With PBEsol, we obtain for ZnRh2Hf (space group Fm-3m, #225) (remark: without LO-TO splitting) a highest Γ-point phonon frequency of 191 1/cm. Calculations on WV4C4 (space group I4/m, #87) with HSE06 yield a lowest zone-centre optic mode frequency (negative when imaginary) of 108.0 1/cm. Calculations on Zn4MgSe3Te2 (space group R3m, #160) (+1% biaxial strain in the (0001) plane) with HSE06 (remark: without LO-TO splitting) yield a highest Γ-point phonon frequency of 306 1/cm. With PBEsol0, we obtain for MnCa2O3 (space group P-3m1, #164) an atomic volume of 12.4 A^3/atom. With optPBE-vdW, we obtain for hexagonal antiperovskite Ba3NSb an atomic volume of 33.5 A^3/atom. With optB88-vdW, we obtain for AgScSe2 (space group R3m, #160) a heat of formation of -1.15 eV/atom. With HSE06, we obtain for AuZr2As4 (space group P-4m2, #115) (on the lattice of Zr2CuAs4) an average DOS within approximately ±0.2 eV of the Fermi level of 0.178 states/eV per atom. Calculations on ordered In0.5Ga0.5Te (space group I4/mcm, #140) (-1.5% uniaxial strain along [100]) with BEEF-vdW yield a strain-induced change in total energy of 0.599 meV per atom and a uniaxial stress (tension positive) of -0.363 GPa.